Calculated properties

| Compound | Symmetry | System | Theory | Near-Fermi-level density of states (DOS, window half-width ≈ 0.4 eV) [states/eV per atom] |
|---|---|---|---|---|
| tetragonal Ir$_{2}$NiZr | P4/mmm, no. 123 | substitutional Hf on the Zr site (HfZr), Hf doping level: 12.5% | HSE06 hybrid DFT | 0.564 |